rigid-ion Morse (force field) gives tristrontium aluminate [I4/mmm] a V/N of 13.1 Å3/atom. DFT-r2SCAN predicts that Sr3SeTeS [C2/m] has a V/N of 32.0 Å3/atom. DFT-PBEsol gives Al4GaY5 [P4/mmm] a V/N of 22.5 Å3/atom. DFT-PBEsol predicts that ZnMgCdS3 [Pm] has a V/N of 22.1 Å3/atom. DFT-r2SCAN gives manganese disilicide [I4/mmm] a V/N of 11.5 Å3/atom. DFT-r2SCAN predicts that In2Al3LiS4Se4 [P-4] has a V/N of 24.4 Å3/atom. DFT-r2SCAN gives Pt2La3Si4 [C2/m] a V/N of 22.3 Å3/atom. MACE-MPA-0 (machine-learned potential) predicts that Ru2SrGe2 [I4/mmm] has a V/N of 20.1 Å3/atom.